Computed values

Ti3Ni4 (No. 148), substitutional Zr on the Ni site (Zr_Ni) (8-fold site), Zr doping level: 12.5% by r2SCAN+SOC -> near-Fermi-level density of states (DOS, window half-width ≈ 0.4 eV) 0.973 states/eV per atom
VSn2TaSe8 (No. 10) by r2SCAN+D3(BJ)-ATM -> near-Fermi-level density of states (DOS, window half-width ≈ 0.4 eV) 0.405 states/eV per atom, spin polarization P close to the Fermi level 37.80 %, highest spin magnetic moment among all atomic sites 1.508 μ_B
Hf2Zr3Al (No. 38) by rMS-RPBEl -> near-Fermi-level density of states (DOS, window half-width ≈ 0.4 eV) 0.883 states/eV per atom, enthalpy of mixing ΔH_mix from the P-62m end members Hf5Al and Zr5Al 2.239 meV/atom
VRuCoSi3 (R3m), neutral Co vacancy, 24-atom cell by MS1 -> near-Fermi-level density of states (DOS, window half-width ≈ 0.4 eV) 0.508 states/eV per atom
Ta6Ru5Rh (C2/m) by DFT (PBEsol) -> near-Fermi-level density of states (DOS, window half-width ≈ 0.4 eV) 0.633 states/eV per atom, shear modulus (VRH average) 95.62 GPa, Young's modulus (Voigt–Reuss–Hill average) 256.6 GPa, Poisson's ratio (Hill) 0.342, speed of sound (longitudinal, polycrystalline) 5.131 km s⁻¹, speed of sound (shear waves, polycrystal) 2.515 km s⁻¹
Ti9NbZn2 (No. 123), substitutional Hf on the Ti site (Hf_Ti) (site 2 of 4), substitution level 1/18 by HSE06 hybrid DFT -> near-Fermi-level density of states (DOS, window half-width ≈ 0.4 eV) 0.860 states/eV per atom
CeNiGa (No. 189) by HSE06 hybrid DFT -> near-Fermi-level density of states (DOS, window half-width ≈ 0.4 eV) 0.530 states/eV per atom
Fe2CoGaC (P2/m) by GAM -> near-Fermi-level density of states (DOS, window half-width ≈ 0.4 eV) 0.848 states/eV per atom, spin polarization P close to the Fermi level -53.55 %, highest spin magnetic moment among all atomic sites 2.191 μ_B
Pt2GeSi (No. 51), substitutional Ga on the Ge site (Ga_Ge), Ga doping level: 12.5% by DFT (PBEsol) -> near-Fermi-level density of states (DOS, window half-width ≈ 0.4 eV) 0.164 states/eV per atom
BaCu2InS4 (No. 121), substitutional Al on the In site (Al_In), substitution level 1/4 by rev-vdW-DF2 -> near-Fermi-level density of states (DOS, window half-width ≈ 0.4 eV) 0.368 states/eV per atom
IrGe2 (No. 12) by AM05 (remark: doubtful) -> near-Fermi-level density of states (DOS, window half-width ≈ 0.4 eV) 0.347 states/eV per atom
Hf4ZnInN2 (P-6m2), neutral Hf vacancy (site 2 of 2), 32-atom cell by HSEsol -> near-Fermi-level density of states (DOS, window half-width ≈ 0.4 eV) 0.308 states/eV per atom
Sc2GeS (No. 166), substitutional As on the S site (As_S), substitution level 1/7 by N12-SX -> near-Fermi-level density of states (DOS, window half-width ≈ 0.4 eV) 0.236 states/eV per atom
YPt5Pd2 (Pbam) by DFT (PBEsol) -> near-Fermi-level density of states (DOS, window half-width ≈ 0.4 eV) 1.049 states/eV per atom
1T'-tantalum ditelluride, substitutional I on the Te site (I_Te) (site 2 of 3), substitution level 1/18 by SOGGA (remark: doubtful: the cells may differ in a second way, such as a distortion that only some of them made, so their differences needn't come from the stated change) -> near-Fermi-level density of states (DOS, window half-width ≈ 0.4 eV) 0.388 states/eV per atom
SrCa2Zn9 (No. 12), substitutional Ta on the Ca site (Ta_Ca), substitution level 1/6 by HSE06 hybrid DFT -> near-Fermi-level density of states (DOS, window half-width ≈ 0.4 eV) 0.393 states/eV per atom
MnNi6Al (No. 123) by r2SCAN meta-GGA -> near-Fermi-level density of states (DOS, window half-width ≈ 0.4 eV) 0.630 states/eV per atom, spin polarization P close to the Fermi level -35.47 %, highest spin magnetic moment among all atomic sites 3.600 μ_B
FePdNi (No. 107) by DFT (PBEsol) -> near-Fermi-level density of states (DOS, window half-width ≈ 0.4 eV) 0.891 states/eV per atom, spin polarization P close to the Fermi level -47.92 %, highest spin magnetic moment among all atomic sites 2.821 μ_B
Sc6Pd2Ga3Sn (I4mm) by r2SCAN+D3(BJ) -> near-Fermi-level density of states (DOS, window half-width ≈ 0.4 eV) 0.631 states/eV per atom, enthalpy of mixing ΔH_mix from the P4/mmm end members Sc3PdGa2 and Sc3PdSn2 20.75 meV/atom
Fe13Co3 (No. 123) by DFT-LDA -> near-Fermi-level density of states (DOS, window half-width ≈ 0.4 eV) 0.913 states/eV per atom, spin polarization P close to the Fermi level 4.68 %, highest spin magnetic moment among all atomic sites 2.436 μ_B
Pd9Ni2Au (No. 123), neutral Pd-on-Au antisite (Pd_Au), 48-atom supercell by r2SCAN meta-GGA -> near-Fermi-level density of states (DOS, window half-width ≈ 0.4 eV) 1.158 states/eV per atom, spin polarization P close to the Fermi level -50.10 %, total magnetization of the cell 20.61 μ_B, highest spin magnetic moment among all atomic sites 1.112 μ_B
Ni5GeS2 (I4/mmm), O substituting for S, 1 in 8 by rVV10 -> near-Fermi-level density of states (DOS, window half-width ≈ 0.4 eV) 0.677 states/eV per atom, spin polarization P close to the Fermi level -0.27 %, highest spin magnetic moment among all atomic sites 0.195 μ_B
YNi4Ga6 (No. 187), neutral Ga vacancy (V_Ga) (12-fold site), 33-atom supercell by HSE06 hybrid DFT -> near-Fermi-level density of states (DOS, window half-width ≈ 0.4 eV) 0.321 states/eV per atom
VCr2Mn (I4/mmm), Cd substituting for Mn, 1 in 8 by optB86b-vdW -> near-Fermi-level density of states (DOS, window half-width ≈ 0.4 eV) 0.873 states/eV per atom